Calculated properties

compound; theory; remark; density of the dielectric [g/cm3]; electronic dielectric constant of the gate insulator
a-Y0.5Zr0.5O1.27N0.32/4H-SiC heterojunction; r2SCAN meta-GGA; a learned potential made the glass; 5.151; 4.635
a-AlSmO3/Si heterojunction; r2SCAN meta-GGA; "a learned potential made the glass; this method failed its lab check"; 5.323; 3.332
a-HfSnO4/GaN heterojunction; r2SCAN meta-GGA; a learned potential made the glass; 7.549; 4.040
a-Al0.6B0.4O1.5/Si heterojunction; r2SCAN meta-GGA; "a learned potential made the glass; this method failed its lab check"; 2.361; 2.344
amorphous Tm0.8Y0.2O1.5 on GaN; r2SCAN meta-GGA; a learned potential made the glass; 8.178; 3.770
a-Ga0.7La0.3O1.5/GaN heterojunction; r2SCAN meta-GGA; a learned potential made the glass; 5.318; 3.570
a-SiO2/single-layer MoS2 heterojunction; r2SCAN meta-GGA; "a learned potential made the glass; this method failed its lab check"; 2.308; 2.179
amorphous P0.7Si0.3O2.35 on GaN; r2SCAN meta-GGA; a learned potential made the glass; 1.936; 1.970
a-Si0.9Al0.1O1.95/Si heterojunction; r2SCAN meta-GGA; "a learned potential made the glass; this method failed its lab check"; 2.259; 2.162
a-Zr0.6Hf0.4O1.22N0.52/GaN heterojunction; r2SCAN meta-GGA; a learned potential made the glass; 7.056; 5.523
a-In0.7Ti0.3O1.65/GaN heterojunction; r2SCAN meta-GGA; a learned potential made the glass; 5.661; 4.396
a-Zr0.6Pr0.4O1.8/single-layer WSe2 heterojunction; r2SCAN meta-GGA; "a learned potential made the glass; this method failed its lab check"; 5.709; 4.284
a-Hf2Sc2O7/GaP heterojunction; r2SCAN meta-GGA; "a learned potential made the glass; this method failed its lab check"; 6.481; 4.061
a-ZrO2/InAs heterojunction; r2SCAN meta-GGA; "a learned potential made the glass; this method failed its lab check"; 5.262; 4.525
a-La0.9Hf0.1O1.55/Si heterojunction; r2SCAN meta-GGA; "a learned potential made the glass; this method failed its lab check"; 6.406; 4.188
a-Si0.7B0.3O1.35N0.34/GaAs heterojunction; r2SCAN meta-GGA; "a learned potential made the glass; this method failed its lab check"; 2.200; 2.382
a-Ga0.5Si0.5O1.5N0.17/4H-SiC heterojunction; r2SCAN meta-GGA; a learned potential made the glass; 3.264; 2.624
a-Ga0.8Al0.2O1.5/GaN heterojunction; r2SCAN meta-GGA; a learned potential made the glass; 4.537; 3.220
a-Be0.8Si0.2O1.2/Si heterojunction; r2SCAN meta-GGA; "a learned potential made the glass; this method failed its lab check"; 2.326; 2.467
a-AlTaO4/Ge heterojunction; r2SCAN meta-GGA; "a learned potential made the glass; this method failed its lab check"; 5.260; 3.216
a-Ta0.9Ge0.1O2.45/Si heterojunction; r2SCAN meta-GGA; "a learned potential made the glass; this method failed its lab check"; 6.379; 3.725
a-B0.8Ti0.2O1.37N0.15/Si heterojunction; r2SCAN meta-GGA; "a learned potential made the glass; this method failed its lab check"; 2.032; 2.579
a-Si0.8Ta0.2O1.8N0.2/GaN heterojunction; r2SCAN meta-GGA; a learned potential made the glass; 3.296; 2.526
amorphous In0.8Nb0.2O1.7 on 4H-SiC; r2SCAN meta-GGA; a learned potential made the glass; 6.025; 4.207
amorphous Ga0.8Zr0.2O1.6 on GaN; r2SCAN meta-GGA; a learned potential made the glass; 4.921; 3.559
a-HfO1.71N0.19/InGaAs2 heterojunction; r2SCAN meta-GGA; "a learned potential made the glass; this method failed its lab check"; 9.211; 4.431
a-Lu0.6Ta0.4O1.16N0.5/GaN heterojunction; r2SCAN meta-GGA; a learned potential made the glass; 9.192; 4.696
a-Hf0.5Pr0.5O1.27N0.32/GaN heterojunction; r2SCAN meta-GGA; a learned potential made the glass; 7.704; 4.690
a-Ga0.5Mg0.5O0.91N0.23/4H-SiC heterojunction; r2SCAN meta-GGA; a learned potential made the glass; 4.119; 3.575
a-Zr0.7Mg0.3O1.7/single-layer WS2 heterojunction; r2SCAN meta-GGA; "a learned potential made the glass; this method failed its lab check"; 4.769; 4.091
a-Ge0.8Si0.2O2/GaN heterojunction; r2SCAN meta-GGA; a learned potential made the glass; 3.312; 2.446
a-Ti0.6Nd0.4O1.8/InGaP2 heterojunction; r2SCAN meta-GGA; "a learned potential made the glass; this method failed its lab check"; 4.973; 4.408